According to r²SCAN, trigonal Zr6N [#162] (uniaxially strained by +1% along [11-20]) has a ⟨ε⊥⟩ of -0.267 %. At the r²SCAN level, tetragonal ZrNbW4Cr2N4 [#107] (uniaxially strained by -2.4% along [001]) shows a ⟨ε⊥⟩ of 0.528 %. At the HSE level, trigonal Sr2MgH6 [#164] (uniaxially strained by +2% along [11-20]) shows a ⟨ε⊥⟩ of -0.334 %. At the HSE level, A-type Y2O3 (uniaxially strained by -2% along [11-20]) shows a ⟨ε⊥⟩ of 1.002 %. At the r²SCAN level, hexagonal HfO [#189] (uniaxially strained by -3% along [11-20]) shows a ⟨ε⊥⟩ of 0.752 %. According to r²SCAN, trigonal Ta3Cr2Mo4 [#164] (uniaxially strained by +2.25% along [1-100]) has a ⟨ε⊥⟩ of -0.778 %. According to r²SCAN, trigonal MgZn2O3 [#156] (uniaxially strained by +1.2% along [11-20]) has a ⟨ε⊥⟩ of -0.448 %. At the HSE level, hexagonal ZnTe [#186] (uniaxially strained by +1% along [11-20]) shows a ⟨ε⊥⟩ of -0.266 %. At the HSE level, rhombohedral CdGa4Sb4S [#160] (uniaxially strained by +2.4% along [11-20]) shows a ⟨ε⊥⟩ of -0.554 %. According to r²SCAN, tetragonal CaIr2In2 [#139] (uniaxially strained by +3% along [001]) has a ⟨ε⊥⟩ of -1.385 %. According to r²SCAN+D3(BJ), 2H-NbS2 [P63/mmc] (-0.75% uniaxial strain along [1-100]) has a ⟨ε⊥⟩ of 0.190 %. According to r²SCAN, hexagonal RuB [#187] (uniaxially strained by +1.6% along [11-20]) has a ⟨ε⊥⟩ of -0.365 %. At the r²SCAN+rVV10 level, tetragonal Cu2CrSe4 [#121] (uniaxially strained by +1% along [001]) shows a ⟨ε⊥⟩ of -0.138 %. At the r²SCAN level, LuCo3CuC [P6/mmm] (-0.8% uniaxial strain along [0001]) shows a ⟨ε⊥⟩ of 0.212 %. According to r²SCAN, tetragonal Sr3Ge2O7 [#139] (uniaxially strained by +1.5% along [110]) has a ⟨ε⊥⟩ of -0.285 %. According to r²SCAN, trigonal MgZnSe2 [#156] (uniaxially strained by +1.5% along [0001]) has a ⟨ε⊥⟩ of -0.387 %. According to r²SCAN+rVV10, IrTe6Br3 [R-3c] (-0.75% uniaxial strain along [0001]) has a ⟨ε⊥⟩ of 0.215 %. At the r²SCAN level, trigonal Zn4S2SeTe [#156] (uniaxially strained by -1% along [0001]) shows a ⟨ε⊥⟩ of 0.231 %. At the GGA-PBEsol level, tetragonal NpNi2Ge2 [#123] (uniaxially strained by +0.5% along [001]) (remark: doubtful: the reference from which the result counts may be unsound) shows a ⟨ε⊥⟩ of -0.229 %. According to HSE06+D3, Bi4As2Se3 [P-3m1] (-1.5% uniaxial strain along [1-100]) has a ⟨ε⊥⟩ of 0.439 %. According to GGA-PBEsol, hcp Co (uniaxially strained by -2.4% along [1-100]) has a ⟨ε⊥⟩ of 0.753 %. At the HSE level, PtZr3S6Se2 [R-3m] (-0.8% uniaxial strain along [0001]) shows a ⟨ε⊥⟩ of 0.170 %. According to r²SCAN, rhombohedral PtAuAg2 [#166] (uniaxially strained by +1.2% along [0001]) has a ⟨ε⊥⟩ of -0.343 %. According to r²SCAN+D3(BJ), hexagonal Ga4Se3S [#186] (uniaxially strained by +2.4% along [1-100]) has a ⟨ε⊥⟩ of -0.581 %.